According to PET-MAD-S 1.6 (machine-learned potential), SrCaPI (P4/mmm) has a G_VRH of 28.24 GPa and a Hill-averaged Young's modulus of 68.97 GPa.
At the bond-order (force field) level, cadmium telluride ((111) biaxial strain, ε = +2%) shows a ΔE vs. the undeformed cell of 5.781 meV/atom and a mean biaxial stress (tension positive) of 1.339 GPa.
According to PBEsol, Ba3SrNb2O9 (P63/mmc) (-1.5% uniaxial strain along [1-100]) has a computed smallest direct gap of 3.463 eV.
At the GW (G0W0@PBEsol) level, ScBN₂ (P3m1) shows a computed energy band gap of 3.4 eV.
At the LDA level, Si₇C (P-43m) ((001) biaxial strain, ε = -4.5%) shows a V/N of 16 A^3/atom.
According to r2SCAN+rVV10, ordered W₀.₂₅Mo₀.₇₅Se₂ (Pmm2) has a lattice constant a of 3.308 Å, a b-axis length of 13.12 Å, a cell parameter along the c axis of 5.731 Å, a theoretical density of 7.367 g/cm3, an average distance from each atom to its closest neighbor of 2.530 Å and a minimum first-shell coordination distance d_min of W of 2.528 Å.
According to PBEsol, ordered Y₂In₂Al₀.₅Ga₀.₅N₅ (Pm) has an electron effective mass of 0.19 mₑ.
According to PBEsol, Cr3RuAs4 (P2/m) has an average Ru-site bond length (8 nearest neighbors) of 2.564 Å.
At the PET-OMat-S (machine-learned potential) level, BAlP₂ (P-4m2) (strained +1.5% in shear between [110] and [001]) shows a ΔE vs. the undeformed cell of 1.021 meV/atom and a shear stress of 1.348 GPa.
At the PET-OMat-S (machine-learned potential) level, GdPtHgAg (F-43m) shows a compression modulus of 81 GPa.
At the PET-OMat-S (machine-learned potential) level, SnHgSeTe (Pmm2) (+1.5% uniaxial strain along [010]) shows a ΔE vs. the undeformed cell of 1.343 meV/atom and an applied uniaxial stress (σ > 0 for tension) of 0.930 GPa.
According to vdW-DF-C09, ZnGeO₂ (P4/nmm) (remark: doubtful: it includes the strain energy of another functional's geometry) has a ΔEf of -1.3 eV atom⁻¹.